Simulation summary

| Crystal | Case | Functional | Remark | ¹¹⁵In isotropic hyperfine constant [MHz] | Axial component of the ¹¹⁵In hyperfine tensor, (A∥ − a_iso)/2 [MHz] |
|---|---|---|---|---|---|
| cubic In2O3 | defect pair of O-site N and In-site Ti, charge +3, spin 1/2, on the In site with 6 O at a mean 2.19 Å, about C1 symmetry, nucleus: In with 5 O at 2.12 to 2.17 Å and 1 N at 2.52 Å, 2.52 Å from the atom with the most spin | PBEsol on HSE06 geometries | the isotropic part lacks core polarization | 2.12 | 7.51 |